DFT results

L12 NiPt3 in Pm-3m, (110) surface, ending in NiPt over 2 Pt and, on the other side, ending in 2 Pt over NiPt by r2SCAN => average surface energy of the two slab faces 2.10 J m-2, isotropic part of the mean tensile surface stress 1.9 N/m
ZrCuSiP(001) surface in P4/nmm, #129, terminated by 2 Cu over P and, on the other side, terminated by P over Zr by r2SCAN => average surface energy of the two slab faces 1.67 J m-2, isotropic part of the mean tensile surface stress 1.2 N/m
Ag2HgSnTeSe3(001) surface in Cm, #8, terminated by a half-occupied layer of Ag over 2 Se and, on the other side, terminated by a half-occupied layer of Ag over Te by r2SCAN+rVV10 => average surface energy of the two slab faces 0.32 J m-2, isotropic part of the mean tensile surface stress 0.2 N/m
Ga7BN8 in Cm, (001) surface, ending in N over Ga2N and, on the other side, ending in GaBN2 over Ga2N2 by r2SCAN => average surface energy of the two slab faces 1.54 J m-2, energy of the lowest unoccupied surface state below the CBM 0.29 eV, isotropic part of the mean tensile surface stress -1.0 N/m
LaPt2Zn3(10-10) surface in P6/mmm, #191, terminated by Pt over 2 Zn and, on the other side, terminated by LaZn over Pt by r2SCAN => average surface energy of the two slab faces 1.22 J m-2, isotropic part of the mean tensile surface stress 0.5 N/m
Ti5GeSb2 in I4/mcm, (110) surface, ending in 2 Ti over Sb and, on the other side, ending in Ti2Sb2 over 2 Ti by r2SCAN => average surface energy of the two slab faces 1.70 J m-2, isotropic part of the mean tensile surface stress 1.9 N/m
FePd3Pt4(101) surface in I4/mmm, #139, terminated by a half-occupied layer of Pd over Pt, Pd and Pt and, on the other side, terminated by a half-occupied layer of Pd over Pt and Fe by r2SCAN => average surface energy of the two slab faces 2.12 J m-2, isotropic part of the mean tensile surface stress 2.4 N/m
Ba4SrAu3(100) surface in Cc, #9, terminated by Ba over Au and, on the other side, terminated by Sr over Au by r2SCAN => average surface energy of the two slab faces 0.39 J m-2, isotropic part of the mean tensile surface stress 0.1 N/m
TiAl2(001) surface in Cmmm, #65, terminated by 3 Al over Ti2Al and, on the other side, terminated by Ti2Al over 3 Al by r2SCAN => average surface energy of the two slab faces 2.08 J m-2, isotropic part of the mean tensile surface stress 1.5 N/m
NiAs-type RhBi in P63/mmc, (0001) surface, ending in Bi over Rh and, on the other side, ending in Rh over Bi by r2SCAN => average surface energy of the two slab faces 1.33 J m-2, isotropic part of the mean tensile surface stress 1.8 N/m
La6Bi2Sb3Se(001) surface in C2/m, #12, terminated by La over Bi, La and Sb and, on the other side, terminated by Sb over La and Se by r2SCAN+rVV10 => average surface energy of the two slab faces 1.32 J m-2, isotropic part of the mean tensile surface stress 0.3 N/m
AgCuZnGeTe4(001) surface in I-4, #82, terminated by a half-occupied layer of Te over AgCu and, on the other side, terminated by a half-occupied layer of Te over ZnGe by r2SCAN+rVV10 => average surface energy of the two slab faces 0.64 J m-2, isotropic part of the mean tensile surface stress 0.4 N/m
LaNiSi(112) surface in I41md, #109, terminated by Ni over La and, on the other side, terminated by Si over La by r2SCAN => average surface energy of the two slab faces 1.11 J m-2, isotropic part of the mean tensile surface stress 0.8 N/m
ScCo3C in Pm-3m, (110) surface, ending in ScCoC over 2 Co and, on the other side, ending in 2 Co over ScCoC by r2SCAN => average surface energy of the two slab faces 2.49 J m-2, isotropic part of the mean tensile surface stress 1.7 N/m
MnFe3Al2(001) surface in Cmmm, #65, terminated by MnAl2 over 3 Fe and, on the other side, terminated by 3 Fe over MnAl2 by r2SCAN => average surface energy of the two slab faces 2.22 J m-2, isotropic part of the mean tensile surface stress 1.3 N/m
ScCo6Al5(021) surface in Cmmm, #65, terminated by Sc over Co and, on the other side, terminated by Co over Al, Co and Al by r2SCAN => average surface energy of the two slab faces 2.40 J m-2, isotropic part of the mean tensile surface stress 1.9 N/m
BaPt3Au2 in P6/mmm, (11-21) surface, ending in Pt over BaPt2Au2 and, on the other side, ending in BaPt2Au2 over Pt by r2SCAN => average surface energy of the two slab faces 1.23 J m-2, isotropic part of the mean tensile surface stress 1.8 N/m
Y2Rh3Ge in R-3m, (01-12) surface, ending in RhGe over Y and, on the other side, ending in Y over 2 Rh by r2SCAN => average surface energy of the two slab faces 1.56 J m-2, isotropic part of the mean tensile surface stress 2.4 N/m
TiGe2O6(100) surface in C2/c, #15, terminated by 2 O over Ge and, on the other side, terminated by O over Ti by r2SCAN => average surface energy of the two slab faces 0.60 J m-2, energy of occupied surface states above the valence band maximum 0.30 eV, isotropic part of the mean tensile surface stress 1.7 N/m
PbAl2O4 in Ama2, (010) surface, ending in Pb over 2 O and, on the other side, ending in 2 Al over 3 O by r2SCAN => average surface energy of the two slab faces 1.15 J m-2, energy of occupied surface states above the valence band maximum 0.50 eV, energy of the lowest unoccupied surface state below the CBM 0.26 eV, isotropic part of the mean tensile surface stress 0.2 N/m
spinel MgRh2O4(100) surface in Fd-3m, #227, terminated by a half-occupied layer of Mg over 2 O by r2SCAN => average surface energy of the two slab faces 1.65 J m-2, energy of occupied surface states above the valence band maximum 0.38 eV, energy of the lowest unoccupied surface state below the CBM 0.65 eV, isotropic part of the mean tensile surface stress 1.3 N/m
Ge3N4 in I-43d, (310) surface, ending in Ge over 2 Ge and, on the other side, ending in 2 Ge over N by r2SCAN => average surface energy of the two slab faces 2.28 J m-2, energy of occupied surface states above the valence band maximum 0.52 eV, energy of the lowest unoccupied surface state below the CBM 1.48 eV, isotropic part of the mean tensile surface stress 0.1 N/m
Pt2NiGe(001) surface in Fmmm, #69, terminated by Ge over 2 Pt and, on the other side, terminated by Pt2Ni2 over Ge by r2SCAN => average surface energy of the two slab faces 2.00 J m-2, isotropic part of the mean tensile surface stress 3.6 N/m
Nb4CuSi(100) surface in P4/mcc, #124, terminated by Cu over Nb and, on the other side, terminated by Nb over Nb and Si by r2SCAN => average surface energy of the two slab faces 2.47 J m-2, isotropic part of the mean tensile surface stress 3.8 N/m